MACE-MPA-0 (machine-learned potential) gives orthorhombic In<sub>3</sub>GaSb<sub>4</sub> (space group Amm2, No. 38) a formation energy per atom of -0.12 eV per atom. PBE predicts that Al6P5As (space group R3) has a formation energy per atom of -0.60 eV per atom. PW91 gives thortveitite (Sc2Si2O7) (space group C2/m) a formation energy per atom of -3.34 eV per atom. LDA predicts that Fe5Ni (space group Cmmm) (remark: doubtful: it includes the strain energy of another functional's geometry) has a formation energy per atom of 0.08 eV per atom. PBE+D3(BJ) predicts that a sheet of Sb2Se3 (space group Pnma) (1 layer) has a formation energy per atom of -0.13 eV per atom. PBEsol predicts that CsK3Ag4Ti2Te8 (space group Amm2) has a formation energy per atom of -0.67 eV per atom. r2SCAN predicts that a sheet of LaOBiSeS (remark: doubtful: it includes the strain energy of another functional's geometry) has a formation energy per atom of -1.95 eV per atom. rev-vdW-DF2 gives a sheet of trigonal cobaltous iodide (CoI<sub>2</sub>) (space group P-3m1, No. 164) (1 layer) a formation energy per atom of -0.25 eV per atom. PBEsol predicts that trigonal NbVN<sub>2</sub> (space group P3m1, No. 156) has a formation energy per atom of -0.95 eV per atom. In experiments on RuAl (Pm-3m), the formation enthalpy is -120 kJ/mol. PBEsol predicts that CsCl-type ruthenium monoaluminide has a formation energy per atom of -0.62 eV per atom. MACE-MPA-0+D3(BJ) (machine-learned potential) predicts that rhombohedral Sn<sub>4</sub>S<sub>6</sub>TeSe (space group R3m, No. 160) has a formation energy per atom of -0.47 eV per atom. In the lab, YAlO3 (perovskite, Pnma) shows a formation enthalpy of -1813.4 kJ/mol, or -3.7589 eV/atom (298 K). SCAN gives rhombohedral yttrium monoaluminate (YAlO<sub>3</sub>) (space group R-3c, No. 167) (remark: doubtful: it includes the strain energy of another functional's geometry) a formation energy per atom of -3.72 eV per atom. PBEsol gives orthorhombic Y<sub>3</sub>AgAu<sub>2</sub>Mg<sub>3</sub> (space group Amm2, No. 38) a formation energy per atom of -0.34 eV per atom. MACE-MPA-0 (machine-learned potential) gives triclinic HfZr<sub>3</sub>O<sub>8</sub> (space group P1, No. 1) a formation energy per atom of -3.56 eV per atom. SevenNet-l3i5 (machine-learned potential) predicts that monoclinic HfSnO<sub>4</sub> (space group P2<sub>1</sub>/c, No. 14) has a formation energy per atom of -2.57 eV per atom. r2SCAN gives rhombohedral Ag<sub>3</sub>Au<sub>2</sub>CuSn<sub>6</sub> (space group R-3, No. 148) a formation energy per atom of -0.01 eV per atom.